MnCuFe₂Pt₂Ni₆ (I4mm, no. 107) by DFT (PBEsol) -> density 11.52 g/cm³, mean distance to the nearest neighbour 2.491 Å, lattice constant a 3.670 Å, lattice constant c 20.82 Å, mean distance from Mn to its 12 nearest neighbours 2.525 Å, mean distance from Cu to its 12 nearest neighbours 2.525 Å
BaZnMgTe₃ (Cmcm, no. 63) by r2SCAN meta-GGA -> density 5.396 g/cm³, mean distance to the nearest neighbour 2.906 Å, lattice constant a 4.500 Å, lattice constant b 15.21 Å, lattice constant c 10.96 Å, mean distance from the Zn site to its 6 nearest neighbours 3.020 Å
Sn₄S₂Se₅Te (P3m1, no. 156) by r²SCAN+rVV10 -> density 5.602 g/cm³, mean distance to the nearest neighbour 2.695 Å, lattice constant a 3.812 Å, lattice constant c 25.01 Å, mean distance from the Sn site to its 6 nearest neighbours 2.710 Å
PbSi3Ge4 (R3m) by r2SCAN meta-GGA -> density 5.117 g/cm³, mean distance to the nearest neighbour 2.433 Å, lattice constant a 4.039 Å, lattice constant c 40.10 Å, mean distance from the Pb site to its 4 nearest neighbours 2.640 Å
Sc3Ru2Cu (Cmmm) by r2SCAN meta-GGA -> density 6.737 g/cm³, mean distance to the nearest neighbour 2.747 Å, lattice constant a 4.523 Å, lattice constant b 13.44 Å, lattice constant c 3.248 Å, mean distance from the Cu site to its 8 nearest neighbours 2.802 Å
Ti3AlC (Pm-3m), +2.25% uniaxial strain along [110] by r2SCAN meta-GGA -> density 4.143 g/cm³, mean distance to the nearest neighbour 2.255 Å, shortest distance from C to its first shell of neighbours 2.077 Å, longest distance from C to its first shell of neighbours 2.099 Å, mean transverse strain -0.536 %
Y2Sc4In2PN (I4/mmm) by r2SCAN meta-GGA -> density 4.766 g/cm³, mean distance to the nearest neighbour 2.493 Å, lattice constant a 6.649 Å, lattice constant c 9.965 Å, mean distance from N to its 6 nearest neighbours 2.263 Å, mean distance from P to its 6 nearest neighbours 2.532 Å
Sr₂IrBiO₆ (P-1, no. 2) by DFT (PBEsol) (remark: not the ground state) -> density 7.921 g/cm³, mean distance to the nearest neighbour 2.107 Å, lattice constant a 5.670 Å, lattice constant b 5.779 Å, lattice constant c 5.887 Å, mean distance from the Sr site to its 12 nearest neighbours 2.944 Å
In2S2Te (I41md) by r2SCAN meta-GGA -> density 4.343 g/cm³, mean distance to the nearest neighbour 2.533 Å, lattice constant a 7.625 Å, lattice constant c 11.08 Å, mean distance from the In site to its 4 nearest neighbours 2.576 Å
Ba₂AuO₂F (R-3m, no. 166) by r2SCAN meta-GGA -> density 6.491 g/cm³, mean distance to the nearest neighbour 2.341 Å, lattice constant a 4.289 Å, mean distance from the Au site to its 2 nearest neighbours 2.002 Å
AgPdSn (Amm2, no. 38) by r2SCAN meta-GGA -> density 9.974 g/cm³, mean distance to the nearest neighbour 2.780 Å, lattice constant a 3.050 Å, lattice constant b 4.578 Å, lattice constant c 7.940 Å, mean distance from the Pd site to its 7 nearest neighbours 2.877 Å
rock-salt InN (Fm-3m, no. 225) by DFT (PBEsol) -> density 8.510 g/cm³, mean distance to the nearest neighbour 2.325 Å, lattice constant a 4.650 Å, mean distance from the In site to its 6 nearest neighbours 2.325 Å [lab value: InN (P63mc): density 6.81 g/cm³ (298 K)]
TaAu (Cmcm, no. 63) by r2SCAN meta-GGA -> density 18.03 g/cm³, mean distance to the nearest neighbour 2.740 Å, lattice constant a 2.740 Å, lattice constant b 11.28 Å, lattice constant c 4.505 Å, mean distance from the Au site to its 11 nearest neighbours 2.873 Å
La₃As₂S (P-3m1, no. 164) by r2SCAN meta-GGA -> density 5.839 g/cm³, mean distance to the nearest neighbour 3.038 Å, lattice constant a 4.324 Å, lattice constant c 10.51 Å, mean distance from the La site to its 6 nearest neighbours 3.050 Å
La₃Zr₂N₄ (P-3m1, no. 164) by r2SCAN meta-GGA -> density 6.969 g/cm³, mean distance to the nearest neighbour 2.392 Å, lattice constant a 3.400 Å, lattice constant c 15.59 Å, mean distance from the La site to its first shell of neighbours 2.580 Å
La2Zn3Cd (P-6m2) by r2SCAN meta-GGA -> density 6.790 g/cm³, mean distance to the nearest neighbour 2.904 Å, lattice constant a 4.727 Å, lattice constant c 7.410 Å, mean distance from Cd to its 3 nearest neighbours 2.729 Å, mean distance from Zn to its 3 nearest neighbours 2.729 Å